amorphous InGaZnO4, Zn atom (bonded to 4 O; 3.80 Å from the defect) at an O vacancy (charge +2; the missing O was bonded to 2 Ga and 1 Zn; nearest metals Ga at 2.3 Å, Zn at 2.4 Å, Ga at 2.4 Å, Ga at 3.1 Å and In at 3.5 Å) by HSE06 on r2SCAN geometries (remark: such values missed their lab check; a learned potential made the glass; the sign means little, as η is near 1) → C_Q(⁶⁷Zn) 24.8 MHz
amorphous 5:1:3 indium-gallium-zinc oxide, Zn atom (bonded to 4 O at 1.94 to 2.04 Å), defect-free, quenched sample 2 by DFT (r2SCAN) (remark: such values missed their lab check; a learned potential made the glass) → C_Q(⁶⁷Zn) 17.9 MHz, asymmetry ηQ of the quadrupole coupling tensor 0.25
amorphous Ga-Zn oxide (Ga:Zn = 1:1), Zn atom (bonded to 4 O and 1 H; to 4 O without the defect; 1.63 Å from the defect) at an O vacancy holding one H (charge +1; as H on metal; the missing O was bonded to 1 Ga and 3 Zn; nearest metals Zn at 1.7 Å, Zn at 1.8 Å, Zn at 2.6 Å, Ga at 3.2 Å and Ga at 3.2 Å) by LAK on r2SCAN geometries (remark: such values missed their lab check; a learned potential made the glass; includes a lasting rearrangement of the glass) → C_Q(⁶⁷Zn) 10.7 MHz
amorphous In-Zn oxide (In:Zn = 1:3), Zn atom (neighbours O at 1.89, 1.99 and 2.00 Å; H at 1.71 Å; nearest metal Zn at 2.72 Å; 1.71 Å from the defect) at an O vacancy holding one H (charge -1; as H on metal; the missing O was bonded to 1 In and 3 Zn; nearest metals Zn at 2.0 Å, Zn at 2.1 Å, Zn at 2.4 Å, In at 2.5 Å and Zn at 3.1 Å) by HSE06 on r2SCAN geometries (remark: such values missed their lab check; a learned potential made the glass; it may ionize in a larger cell; metals trap two of the electrons, and in HSE06 such forms are almost never as stable as charge +1; includes a lasting rearrangement of the glass) → C_Q(⁶⁷Zn) 17.2 MHz, asymmetry ηQ of the quadrupole coupling tensor 0.73